First-principles data

We ran HSE06 on F$_6$K$_3$Pu (No. 14) and found that its computed E$_g$ is 3.69 eV.

We ran HSE06 on C7H13CoN12 (P-1) and found that its computed E$_g$ is 3.60 eV.

When SrZr2Se4 (Cmcm) is calculated with HSE06, the computed E$_g$ is 0.00 eV.

When barium zinc fluoride (No. 62) is calculated with r²SCAN, the computed E$_g$ is 5.34 eV.

When Cd$_2$Cs$_2$STe$_2$ (No. 12) is calculated with HSE06, the computed E$_g$ is 2.51 eV.

We ran r2SCAN+rVV10 on Cu$_2$HfTe$_3$ (No. 11) and found that its computed E$_g$ is 0.09 eV.

When ZnNi3(P2O7)2 (P21/c) is calculated with r2SCAN+U, the computed E$_g$ is 4.04 eV.

We ran HSE06 on 2H-silver gallium oxide and found that its computed E$_g$ is 2.06 eV. In experiments on AgGaO2 (β, cristobalite type), the band gap is 2.18 eV.

We ran HSE06 on Cl$_6$CuRe (No. 12) and found that its computed E$_g$ is 1.21 eV.

When Na3Bi2ScO6 (C2/m) is calculated with HSE06, the computed E$_g$ is 2.72 eV.

We ran r²SCAN on CuHf$_2$Rh (No. 123) and found that its computed E$_g$ is 0.00 eV.

When Cl$_5$In$_2$MgRb (No. 71) is calculated with HSE06, the computed E$_g$ is 3.94 eV.

We ran r²SCAN on As$_2$NbTi (No. 164) and found that its computed E$_g$ is 0.00 eV.

We ran r²SCAN on Al$_6$Sc$_2$Zr (No. 191) and found that its computed E$_g$ is 0.00 eV.

We ran HSE06 on Ni$_9$PdPt$_2$ (No. 123) and found that its computed E$_g$ is 0.00 eV.

When CaGe$_2$MgNi$_2$ (No. 164) is calculated with HSE06, the computed E$_g$ is 0.00 eV.

When O$_{23}$Rb$_6$Si$_{10}$ (No. 189) is calculated with HSE06, the computed E$_g$ is 5.76 eV.

We ran r2SCAN+U on AlCs$_2$O$_{12}$Pu$_3$ (No. 12) and found that its computed E$_g$ is 1.32 eV.

When F$_{12}$Fr$_4$Hg$_3$Rb (No. 229) is calculated with HSE06, the computed E$_g$ is 0.00 eV.

We ran HSE06 on NASICON-type MnO$_{24}$P$_6$Ti$_4$ and found that its computed E$_g$ is 4.11 eV.

When FeOF (P21/c) is calculated with HSE06, the computed E$_g$ is 3.90 eV.

We ran r²SCAN on Ba3AlN3 (P63/m) and found that its computed E$_g$ is 0.56 eV.

We ran HSE06 on N$_7$NpPa$_3$ (No. 63) and found that its computed E$_g$ is 2.21 eV.

We ran HSE06 on Y4ZnS3 (I4/mmm) and found that its computed E$_g$ is 0.00 eV.

When barium cerium(IV) phosphate (No. 15) is calculated with HSE06, the computed E$_g$ is 3.11 eV.

When PtRb$_2$Se$_2$ (No. 71) is calculated with HSE06, the computed E$_g$ is 2.06 eV.

When SrB2S4 (R-3) is calculated with HSE06, the computed E$_g$ is 3.94 eV.

When NiPd$_6$Ta$_2$ (No. 136) is calculated with r²SCAN, the computed E$_g$ is 0.00 eV.

We ran HSE06 on InPd$_2$Te$_3$ (No. 164) and found that its computed E$_g$ is 0.00 eV.

When C$_{13}$H$_{16}$N$_4$O$_4$S (No. 2) is calculated with HSE06, the computed E$_g$ is 2.74 eV.

We ran HSE06 on Na2MgThS4 (P2/m) and found that its computed E$_g$ is 3.14 eV.

We ran HSE06 on PmS$_6$Sm$_2$Tl$_3$ (No. 12) (remark: 4f levels left out) and found that its computed E$_g$ is 2.18 eV.